Calculated properties

When CaTiO₃ (Pm3̄m, cubic) (in the CaSnO₃ lattice) is calculated with DFT (PBEsol), the calculated minimum direct band gap is 2.091 eV. In the lab, unstrained CaTiO3 (orthorhombic perovskite, Pnma) shows a smallest direct gap of 3.5 eV (Gamma-Gamma, approximate). We ran HSEsol on a nanosheet of HSnPS₃ and found that its calculated minimum direct band gap is 2.958 eV.